First-principles data

* TlSbTeO₆ (#149): SevenNet-0 (machine-learned potential) C44 12.89 GPa, VRH Poisson's ratio 0.297, polycrystalline longitudinal sound velocity 3.686 km s⁻¹, isotropic aggregate V_S 1.980 km s⁻¹, Debye temperature from elastic constants 254.8 K
* W₅RuPt₄ (#123): PET-OMAD-S (machine-learned potential) C44 179.7 GPa, VRH Poisson's ratio 0.293, polycrystalline longitudinal sound velocity 5.004 km s⁻¹, isotropic aggregate V_S 2.708 km s⁻¹, Debye temperature from elastic constants 365.2 K